Simulation summary

DD-PBE0 gives Cs3H2F [Immm] a calculated max. energy gap near E$_{F}$ of 5.359 eV and a calculated gap between the highest occupied and lowest unoccupied levels of 5.359 eV.

SevenNet-l3i5 (machine-learned potential) gives P$_{\mathrm{Zn}}$ in zinc telluride (1 in 16) (remark: doubtful: the cell's symmetry or starting geometry may have kept it from a lower structure) a substitution energy of 1.81 eV.

PET-MAD-S 1.6 (machine-learned potential) gives BaIrP [Cmce] a ΔE$_{f}$ of -1.12 eV per atom.

DFT-LDA gives Ge$_{3}$Bi$_{12}$Si$_{2}$Te$_{19}$ [Cm] (close pair) (remark: doubtful: it includes the strain energy of another functional's geometry) a pair interaction energy E$_{int}$ (negative values indicate attraction) of -0.600 eV.

AM05 gives neutral Vac$_{\mathrm{Ni}}$ (next to 8 Ir and 4 Ni) in Ir$_{4}$Ni$_{5}$ [I4/mmm] (27-atom cell, Ni-rich) (remark: doubtful: it includes the strain energy of another functional's geometry) an E$_{form}$ of 1.63 eV.

r2SCAN meta-GGA gives Y2MnGa3 [P63/mmc] a mean density of states in a window of roughly ±0.4 eV centred on E$_{F}$ of 0.547 states/eV per atom, a spin polarization near E$_{F}$ of 7.48 % and a maximum local spin moment of 3.822 μ_B.

r2SCAN meta-GGA predicts that a (100)-oriented surface of BaIrSnGe [P4/nmm] (4.2 Å film) has a surface formation energy of 0.76 J m-2.

HSE06 hybrid DFT gives scandium(III) telluride [R-3] a calculated direct band gap of 1.119 eV.

DFT (PBEsol) gives a (100)-oriented surface of VIr$_{5}$ [Cmmm] (5.7 Å film) a surface formation energy of 3.58 J m-2.

OFR2 predicts that Ba$_{2}$Pt$_{5}$Ga$_{4}$ [Fmmm] has a mean density of states in a window of roughly ±0.4 eV centred on E$_{F}$ of 0.395 states/eV per atom.

HSE06 hybrid DFT gives a film with its surfaces parallel to the (001) planes of MgYPd (about 13 Å thick (on the ordered crystal's own axes), with Yb for the outermost Y) a calculated band gap of 0.00 eV.

HISS predicts that an atomically thin sheet of antimony sulfide [P2$_{1}$/c] (2 layers) has a calculated direct band gap of 3.023 eV. As measured, bulk Sb2S3 (Pnma) has a smallest direct gap of 1.72 eV (single crystal, optical absorption).

DFT-LDA gives magnesium molybdate [P4/nbm] an electron effective mass of 1.18 m₀.

DFT (PBEsol) predicts that P$_{\mathrm{O}}$ in ilmenite nickel(II) titanate (1 in 24) (remark: not the ground state) has a substitution energy of 5.29 eV.

r2SCAN+D3(BJ) gives C$_{\mathrm{N}}$ (5-fold site) in Nb$_{4}$N$_{5}$ [I4/m] (1 in 20) a mean density of states in a window of roughly ±0.4 eV centred on E$_{F}$ of 0.213 states/eV per atom.

HSE06 hybrid DFT gives In$_{2}$Ga$_{2}$S$_{3}$Se$_{3}$ [R3] a calculated max. energy gap near E$_{F}$ of 0.417 eV and a calculated gap between the highest occupied and lowest unoccupied levels of 0.417 eV.

BEEF-vdW gives La$_{2}$AgAs$_{2}$S [C2/m] (remark: doubtful: it includes the strain energy of another functional's geometry) a ΔE$_{f}$ of -1.26 eV per atom.

DFT (PBEsol) gives neutral Vac$_{\mathrm{Cu}}$ (site 1 of 3) in AuCu$_{5}$ [Cmmm] (36-atom cell, Au-rich) an E$_{form}$ of 0.83 eV.

SevenNet-0 (machine-learned potential) predicts that H$_{\mathrm{N}}$ (next to 2 Mg and 4 Zr) in MgZr$_{4}$N$_{5}$ [I4/m] (1 in 15) has a substitution energy of 2.58 eV.

r2SCAN meta-GGA predicts that neutral As$_{\mathrm{i}}$ in Ga$_{4}$Al$_{4}$P$_{5}$As$_{3}$ [Pmm2] (32-atom cell, from the pure elements) (remark: doubtful: the cell, or its vacuum, may be too small for this result) has an E$_{form}$ of 3.66 eV.

HSE06 hybrid DFT gives neutral Au$_{\mathrm{Zn}}$ in Zr$_{3}$PtNiAuZn$_{3}$ [P3] (27-atom cell, from the pure elements) (remark: doubtful: it includes the strain energy of another functional's geometry) an E$_{form}$ of 0.00 eV.

GAM predicts that a (11-20)-oriented surface of La$_{2}$RhPtP$_{2}$ [P-6m2] (8.3 Å film) has a work function φ of 3.56 eV.

r2SCAN meta-GGA gives a neutral As-on-Cl antisite (site 3 of 3) in Zn3AsCl3 [Pm] (28-atom cell) (remark: doubtful: the moment doesn't fit the electron count, so bands are partly filled on this k-mesh) a calculated max. energy gap near E$_{F}$ of 0.803 eV and a calculated gap between the highest occupied and lowest unoccupied levels of 0.000 eV.

HSE06 hybrid DFT predicts that In$_{\mathrm{Sn}}$ in Ca$_{3}$ZnAl$_{3}$Sn$_{2}$ [P31m] (1 in 12) has a mean density of states in a window of roughly ±0.4 eV centred on E$_{F}$ of 0.289 states/eV per atom.

HSE06 hybrid DFT predicts that the (11-20) surface of YHfPt4Ga2 [P-6m2] (4.3 Å film) (remark: doubtful: it includes the strain energy of another functional's geometry) has a surface formation energy of 1.58 J m-2.

WC predicts that a (10-10)-oriented surface of HfMo$_{2}$N$_{3}$ [P6$_{3}$22] (4.3 Å film) has a mean density of states in a window of roughly ±0.2 eV centred on E$_{F}$ of 0.613 states/eV per atom.

HSE06 hybrid DFT gives the (110) surface of Hf2Zr3N5 [I4/mmm] (9.1 Å film) a mean density of states in a window of roughly ±0.2 eV centred on E$_{F}$ of 0.310 states/eV per atom.

r2SCAN+SOC gives a (001)-oriented surface of PtCu$_{2}$ [I4$_{1}$/amd] (11.1 Å film) a work function φ of 5.25 eV.

r2SCAN+rVV10 gives the (100) surface of Co8Pt3 [C2/m] (7.8 Å film) a work function φ of 4.65 eV.

PBE0-1/3 predicts that TlSe-type In$_{0.5}$Ga$_{0.5}$Te has a calculated max. energy gap near E$_{F}$ of 1.100 eV and a calculated gap between the highest occupied and lowest unoccupied levels of 1.100 eV.

HSE06 hybrid DFT gives tetragonal perovskite SZO a ρ$_{calc}$ of 5.432 g/cm3, an average nearest-neighbor distance of 2.193 Å, an a-axis length of 5.769 Å, a c lattice constant of 8.334 Å and an average bond length from Zr to its 6 closest atoms of 2.088 Å. Measurements on SrZrO3 (I4/mcm) find a density of 5.3 g/cm³ (tetragonal perovskite, 1173 K, theoretical density) and a = 5.85, c = 8.295 Å (tetragonal, high-temperature form, above 900 C).

B1WC predicts that Zn3HgSe2Te2 [Amm2] has a calculated band gap of 1.32 eV.